When the (101) surface of Hf2Ni in I4/mcm (10.0 Å film) is calculated with MS2, the electronic density of states near the Fermi level (within about 0.2 eV) is 1.064 states/eV per atom.
We ran PBEsol on Hg substituting for In (site 1 of 3) in In5Al2As7 in I-4m2 (1 in 10) and found that its substitution energy is 1.05 eV.
We ran PBEsol on hexagonal PdY2As2(10-10) surface in P63mc (7.4-Å-thick slab) and found that its surface formation energy is 1.56 J/m².
When orthorhombic Co2Cu4Ba4O4Se3S in Amm2 is calculated with PBEsol, the electronic density of states near the Fermi level (within about 0.4 eV) is 0.473 states/eV per atom, the spin polarisation near the Fermi level is -54.61 %, the maximum local spin moment is 1.968 μ_B and the mixing energy relative to Ba2Cu2CoO2S2 and Ba2Cu2CoO2Se2 in the I4/mmm structure is 0.987 meV per atom.
We ran PET-OMAD-S (machine-learned potential) on the (110) surface of Y4CTe2 in C2/m (10.9 Å film) and found that its surface formation energy is 0.95 J/m².
When the neutral Te vacancy (V_{Te}) (site 1 of 6) in rhombohedral Zn7SeTe6 in R3m (pure-element reservoirs, 42-atom supercell) is calculated with HSE06 (remark: doubtful: it includes the strain energy of another functional's geometry), the defect formation enthalpy ΔH_f is 3.23 eV.
We ran r2SCAN on Se replacing Br (Se_{Br}) (site 1 of 2) in rhombohedral CoSc7Br12 in R-3 (8.33% Se doping) and found that its unit-cell edge length a is 13.92 angstrom, its cell parameter along the c axis is 9.605 angstrom, its doped-site bond distance d_avg, averaged over the 3 nearest neighbours is 2.648 angstrom and its relative variation of the volume per atom is -1.108 %.
When monoclinic Ag3KTe2(110) surface in C2/m (8.6-Å-thick slab) is calculated with HSE06, the computed min. direct gap is 1.598 eV.
When In replacing Nb (In_{Nb}) in trigonal niobium monosulfide in P3m1 (1/18 substitution) is calculated with HSEsol, the electronic density of states near the Fermi level (within about 0.4 eV) is 0.503 states/eV per atom.
When the neutral Ta vacancy (V_{Ta}) (site 3 of 3) in tetragonal Cr3Mo2Ta3N4 in P4mm (48 atoms/cell) is calculated with PBEsol+DMFT, the largest long-lived d-shell local moment in the paramagnetic state is 2.276 μ_B and the maximum instantaneous local moment of a d shell is 2.785 μ_B.
We ran LDA on monoclinic Ag3Ni6NbTi5 in Cm (dopants on mutually distant sites) (remark: doubtful: it includes the strain energy of another functional's geometry) and found that its E(pair) − E(isolated defects) is 0.009 eV.
We ran LDA on Cl replacing S (Cl_{S}) (site 1 of 3) in a sheet of WTaS3Se (1/18 substitution) (remark: doubtful: it includes the strain energy of another functional's geometry) and found that its substitution energy is -0.38 eV.
We ran r2SCAN on S replacing F (S_{F}) in cubic ZnCaRb2F6 in Fm-3m (1/24 substitution) and found that its doped-site bond distance d_avg, averaged over the 2 nearest neighbours is 2.403 angstrom and its relative variation of the volume per atom is 3.917 %.
We ran vdW-DF2 on orthorhombic Cu7Ge in Immm and found that its electronic density of states near the Fermi level (within about 0.4 eV) is 0.280 states/eV per atom.
When orthorhombic Ni2CoMo3Si3 in Imm2 is calculated with HSE12, the electronic density of states near the Fermi level (within about 0.2 eV) is 0.364 states/eV per atom.
We ran PBEsol on orthorhombic PbAl7Ir4Ta4 in Fmm2 (near pair) (remark: doubtful) and found that its E(pair) − E(isolated defects) is -0.223 eV.